DFT results

1. La2AsS (R-3m, #166): r2SCAN+rVV10 mean Bader basin volume V_Bader of La 22.8 Å³, mean Bader basin volume V_Bader of As 34.1 Å³, mean Bader basin volume V_Bader of S 29.6 Å³
2. La8IrAg2 (C2/m, #12): r2SCAN mean Bader basin volume V_Bader of La 30.5 Å³, mean Bader basin volume V_Bader of Ir 35.2 Å³, mean Bader basin volume V_Bader of Ag 35.5 Å³
3. Ga4Sb3As (P-43m, #215): r2SCAN+rVV10 mean Bader basin volume V_Bader of Ga 19.6 Å³, mean Bader basin volume V_Bader of Sb 35.5 Å³, mean Bader basin volume V_Bader of As 30.3 Å³
4. CoScTe (F-43m, #216): r2SCAN mean Bader basin volume V_Bader of Co 15.5 Å³, mean Bader basin volume V_Bader of Sc 11.1 Å³, mean Bader basin volume V_Bader of Te 27.9 Å³
5. La2YAu2 (P4/mbm, #127): r2SCAN mean Bader basin volume V_Bader of La 24.4 Å³, mean Bader basin volume V_Bader of Y 25.7 Å³, mean Bader basin volume V_Bader of Au 33.3 Å³
6. C3H12GaP (P2_1/m, #11): r2SCAN+rVV10 mean Bader basin volume V_Bader of Ga 17.5 Å³, mean Bader basin volume V_Bader of C 12.7 Å³, mean Bader basin volume V_Bader of P 12.6 Å³, mean Bader basin volume V_Bader of H 8.1 Å³
7. PbYb2Se4 (Pnma, #62): r2SCAN+rVV10 mean Bader basin volume V_Bader of Pb 25.0 Å³, mean Bader basin volume V_Bader of Yb 15.4 Å³, mean Bader basin volume V_Bader of Se 32.9 Å³
8. Y3Rh7Zn2 (R-3m): r2SCAN mean Bader basin volume V_Bader of Y 14.9 Å³, mean Bader basin volume V_Bader of Rh 19.0 Å³, mean Bader basin volume V_Bader of Zn 13.0 Å³